First-principles data

## gas-phase reaction SiH3CH2CHCH2 → SiH3CHCHCH2 + H
ωB97M-V//PBE0-D3(BJ) results
remark: not checked against measurements
ΔH_rxn at 298 K: 356.4 kJ/mol

## amorphous In-Ga-Zn oxide (In:Ga:Zn = 1:3:6), In atom (neighbours O at 2.06, 2.10, 2.11, 2.27 and 2.27 Å; nearest metal Zn at 3.03 Å; 2.48 Å from the defect) at an O vacancy (charge +1; the missing O was bonded to 3 In and 1 Zn; nearest metals In at 2.3 Å, Zn at 2.5 Å, In at 2.5 Å, In at 2.6 Å and In at 3.0 Å)
LAK on r²SCAN geometries results
remark: a learned potential made the glass; it may ionize in a larger cell; this form is never the stable one in HSE06
s-like net spin within the atom's PAW radius: 0.004 electrons
p-electron spin moment of the atom within its PAW sphere: 0.000 electrons
on-site d spin population (PAW sphere): 0.000 electrons

## w-ZnO:Cd with Cd at 41.7% of cation sites, cell and ions relaxed to zero stress, single Zn28Cd20O48 SQS cell
r²SCAN+rVV10 results
cell volume normalised by the number of cation sites: 26.67 Å3
lattice constant ratio (c/a): 1.595
ū (cell-averaged internal parameter): 0.3827

## tetragonal (P42/nmc) Hf0.5Zr0.5O2 with Y on 6.25% of the cation sites, compensating vacancies on 1.56% of the O sites and uncompensated vacancies on 3.12% of the O sites, stress-free, one quasi-random Hf15Zr15Y2O61 cell
HSE06 results
remark: not checked against measurements
smallest pseudocubic lattice constant: 5.082 Å
pseudocubic lattice parameter b_pc, with a_pc ≤ b_pc ≤ c_pc: 5.084 Å
long-axis lattice parameter of the pseudocubic cell: 5.167 Å

## decomposition of surface-bound BH2OC(CH3)(CHC(CH3)(O)) to adsorbed acetylacetonate and adsorbed BH2 on nickel (111), acac: acetylacetonate
rev-vdW-DF2 results
remark: this method missed its lab check
activation barrier relative to the adsorbed reactant: 0.83 eV
apparent activation energy relative to the gas-phase reactant: -0.62 eV

## single gas-phase pair of neutral Rb and Re atoms, lowest-energy state found, classical scattering from the repulsive branch, as a function of c.m. collision energy
scalar-relativistic LDA results
remark: not checked against measurements
momentum-transfer cross section at 100 eV: 4.99 Å²
momentum-transfer cross section at 300 eV: 3.23 Å²
momentum-transfer cross section at 1000 eV: 1.84 Å²
momentum-transfer cross section at 3000 eV: 1.02 Å²

## O vacancy with 2 added F atoms near the amorphous SiO2/amorphous InGaZnO4 interface, distance from interface 1 into the amorphous SiO2: 1.6 Å
HSE06 results
remark: one site in one model; shallow levels aren't counted
only stable charge state within the gap of amorphous InGaZnO4: 0.00 e

## Ga2O3 [C2/m, no. 12], β-Ga2O3-type structure, b < c < a, β = 104°, equibiaxial tensile strain in the (100) plane, relaxed along the plane normal
r2SCAN results
remark: past the first instability in r2SCAN
relative volume change at 8% biaxial strain: 6.8 %
relative volume change at 8.6% biaxial strain: 7.7 %
relative volume change at 9% biaxial strain: 8.3 %
relative volume change at 9.2% biaxial strain: 8.8 %
relative volume change at 9.5% biaxial strain: 9.2 %
relative volume change at 10% biaxial strain: 10.4 %

## the reaction CH2CHCHCHO* → CH2CHCHCO* + H* on Ir(211)
harmonic transition-state theory on optB88-vdW//rev-vdW-DF2 results
remark: the same calculation in rev-vdW-DF2 missed its lab check on barriers
log10 k_fwd (s⁻¹) at 200 °C: 6.0
log10 k_fwd (s⁻¹) at 300 °C: 7.2
log10 k_fwd (s⁻¹) at 400 °C: 8.1
common logarithm of the rate constant of the back reaction in s⁻¹ per site, at 300 °C and unit coverages: 5.8

## ZnO, Hf_Zn, q = +2, defect density 1×10²⁰ cm⁻³, without phonon-carrier scattering
HSE06 (partly with r²SCAN force constants) + T-matrix and Boltzmann transport results
remark: the same calculation in r2SCAN missed its lab check on dopants that give free carriers; the defect's scattering is probably a little low; the change in the bonds probably reaches beyond the atoms calculated
lattice thermal conductivity perpendicular to the c axis at 300 K: 28.5 W/mK
κ_ph(300 K) along c: 26.7 W/mK

## non-crystalline SiO2 with 4.1 surface OH groups per square nanometer, reaction O-H* + HfCl4 → O-HfCl3* + HCl at a full inhibitor layer of butyl(dimethylamino)dimethylsilane (bound by SiMe2(nBu)(NMe2) + H* → SiC6H15* + C2H7N; 2.1 per nm²), surface cell area 1.45 nm², p = 10 Pa
transition-state theory on HSE06-D3(BJ)//r²SCAN+rVV10 results
remark: not checked against measurements; an unconfirmed saddle; one patch of a glass that a learned potential made; the separated products may be too high; the slab has a lower form; with estimated vibrations
base-10 logarithm of the per-site net rate in s⁻¹ at 150 °C, assuming no competing reactions: 0.1
base-10 logarithm of the per-site net rate in s⁻¹ at 250 °C, assuming no competing reactions: 0.0
base-10 logarithm of the per-site net rate in s⁻¹ at 350 °C, assuming no competing reactions: 0.0

## an isolated pair of neutral Mg and Sb atoms, lowest electronic state found, relative to the separate atoms
scalar-relativistic r²SCAN results
remark: not checked against measurements
interaction potential at an internuclear distance of 1.2 Å: 46.31 eV
interaction potential at an internuclear distance of 1.3 Å: 31.99 eV
interaction potential at an internuclear distance of 1.4 Å: 22.55 eV
interaction potential at an internuclear distance of 1.5 Å: 16.11 eV
interaction potential at an internuclear distance of 1.6 Å: 11.35 eV
interaction potential at an internuclear distance of 1.8 Å: 5.259 eV